Compound & System & Method & Remark & Result \\
\hline
CH3CH(CH3)OH(a) → CH3CH(CH3)O(a) + H(a) on the Pt(111) facet & - & optB88-vdW//rev-vdW-DF2 & the same calculation in rev-vdW-DF2 missed its lab check & activation energy from the adsorbed reactant 0.86 eV; transition-state energy referenced to the vapor-phase reactant 0.04 eV \\
interstitial F atom at the commensurate interface between the Si-terminated (111) surfaces of NiSi2 and 3C-SiC & interfacial solute density of one atom per 1.13 nm², 9:13 surface cells in coincidence at 13.9°, SiC side strained by 2.9% and 2.9% & r2SCAN & not checked against measurements; an idealized interface, with no sites tried inside the SiC; the conductor would break within itself first & free-surface segregation energy (interstitial, bulk NiSi2 reference, solute on the NiSi2 fracture face, negative = binding) -4.19 eV \\
the reaction SiH3CH3* → SiH2CH3* + H* on Si-terminated IrSi(011) (axes b < a < c) precovered with 8.9 CH3 per nm² & 1.57 nm² cell & r2SCAN+rVV10//rev-vdW-DF2 & the same calculation in rev-vdW-DF2 missed its lab check on clean surfaces' barriers; the layer has a lower arrangement that the search missed; counts from the reactant's rearranged layer; the top may be too high, as its layer is in a higher form than the reactant's; the clean surface's value is doubtful & change in transition-state energy from the clean surface, with both energies relative to the gas 2.14 eV \\
the reaction AlH3I* → AlH3* + I* on Al-terminated D023-ZrAl3(110) & - & r2SCAN+rVV10//rev-vdW-DF2 & this method puts whole depositions too far uphill & ΔE of reaction with adsorbates at infinite separation -0.36 eV \\